Simulation summary

Q: What does transition-state theory with Eckart tunneling on ωB97M-V//ωB97X-D3(BJ) give for the gas-phase oxidative addition of H2S to RhCl(CO) to form RhH(SH)Cl(CO) (remark: this method missed its lab check on rates; in ωB97M-V at 300 °C it's limited by collisions, so only an upper bound; needs a change of spin, so may be far slower; another path, which needs no crossing of spins, may set the rate; overstated, as the saddle lies below the reactants; may be far slower at low pressure)?
A: The log10 of the singlet-channel reaction efficiency k/k_coll at 100 °C in the high-pressure limit is 0.0, the log10 of the singlet-channel reaction efficiency k/k_coll at 200 °C in the high-pressure limit is 0.0, the log10 of the singlet-channel reaction efficiency k/k_coll at 300 °C in the high-pressure limit is -0.1 and the log10 of the singlet-channel reaction efficiency k/k_coll at 400 °C in the high-pressure limit is -0.3.